DFT results

K3ScF6 (P21/c) | r2SCAN meta-GGA | volume per atom 17 Å³ per atom
KTeOF3 (P4_2/n, #86) | r2SCAN meta-GGA | number of 3p electrons per potassium atom in filled states 6.0 | centre of gravity of the occupied K 3p states with respect to the top of the valence band -10.86 eV | number of 5s electrons per tellurium atom in filled states 1.5 | centre of gravity of the occupied Te 5s states with respect to the top of the valence band -7.82 eV | number of 5p electrons per tellurium atom in filled states 1.7 | centre of gravity of the occupied Te 5p states with respect to the top of the valence band -4.20 eV
RuMo2S4 (P-1, #2) | HSE06 hybrid DFT | computed bandgap energy 1.1 eV
Ta4ZnSi (I422, #97) | r2SCAN meta-GGA | ratio of absorption cross-section to particle volume for a small sphere suspended in water at wavelengths of 400 to 700 nm 11 μm²/μm³ | ratio of absorption cross-section to particle volume for a small sphere suspended in water at wavelengths of 700 to 1350 nm 4.8 μm²/μm³
Fr3MgH5 (I4/mcm, #140) | r2SCAN+rVV10 | ΔEf -0.3 eV per atom
SrLa4Pd4 (I4/m) | r2SCAN meta-GGA | ΔEf -0.7 eV per atom
Cs2PaIBr5 (I4mm) | r2SCAN+rVV10 | centre of gravity of the occupied I 5p states with respect to the top of the valence band -2.72 eV | number of 4p electrons per bromine atom in filled states 5.4 | centre of gravity of the occupied Br 4p states with respect to the top of the valence band -3.49 eV
MgMnGe (P4/nmm, #129) | r2SCAN meta-GGA | density of states at the Fermi energy 0.29 per eV per atom
Yb2O2(CO3) (Cmcm, #63) | r2SCAN meta-GGA | number of 2p electrons per oxygen atom in filled states 4.8 | centre of gravity of the occupied O 2p states with respect to the top of the valence band -3.14 eV
Mg5Pt6Ge (Cmmm) | r2SCAN meta-GGA | average Mg Bader charge 1.63 e | average Pt Bader charge -1.43 e | average Ge Bader charge 0.45 e
La5NiSn2 (Pbam, #55) | r2SCAN meta-GGA | computed SOC-corrected band gap 0.00 eV
RaGa2SiSe6 (P1, #1) | r2SCAN+rVV10 | number of 4s electrons per gallium atom in filled states 1.0 | centre of gravity of the occupied Ga 4s states with respect to the top of the valence band -6.96 eV | number of 4p electrons per gallium atom in filled states 1.8 | number of 3p electrons per silicon atom in filled states 2.3 | number of 4p electrons per selenium atom in filled states 4.6 | centre of gravity of the occupied Se 4p states with respect to the top of the valence band -2.07 eV
Ba2Pt7Al12 (P-6, #174) | r2SCAN meta-GGA | ratio of absorption cross-section to particle volume for a small sphere suspended in water at wavelengths of 400 to 700 nm 18 μm²/μm³ | ratio of absorption cross-section to particle volume for a small sphere suspended in water at wavelengths of 700 to 1350 nm 4.9 μm²/μm³
Gd4MgRh (F-43m) | r2SCAN meta-GGA | nearest-neighbour bond length d(Gd–Rh) 2.84 Å | nearest-neighbour Mg–Mg distance 3.10 Å | nearest-neighbour bond length d(Gd–Mg) 3.36 Å
Na4BiIn3S8 (R-3m, #166) | r2SCAN + spin-orbit coupling | valence-band spin splitting Δv 0.00 meV | valence-band linear Rashba/Dresselhaus spin-splitting coefficient 0.00 eV Å | CB spin splitting 0.00 meV | spin-splitting coefficient αCB 0.00 eV Å
AgCd2AlS4 (I-42m) | r2SCAN meta-GGA | magnitude of the Al quadrupole coupling constant 0.168 MHz | highest nuclear quadrupole resonance frequency of aluminum 0.050 MHz | Vzz(S) -3.31 ×10²¹ V/m² | (Vxx − Vyy)/Vzz at the S site 0.60 | magnitude of the S quadrupole coupling constant 5.56 MHz | highest nuclear quadrupole resonance frequency of sulfur 2.94 MHz